| formula | space group | system | theory | remark | result |
|---|---|---|---|---|---|
| HgTl2PbCl4 | No. 12 | -3% (100) biaxial strain | DFT (r2SCAN) | - | cell volume per atom 30.7 Å³/atom |
| ordered Rb0.2Cs0.6K0.2F | No. 8 | - | evGW0@PBEsol | - | computed band gap E_g 9.11 eV |
| Cs2PtSSe | No. 44 | - | evGW0@PBEsol | - | computed band gap E_g 2.40 eV |
| ScInSe2 | No. 194 | -2% (0001) biaxial strain | DFT (r2SCAN) | without LO-TO splitting | highest phonon wavenumber at q = 0 (without LO–TO splitting) 308 cm-1 |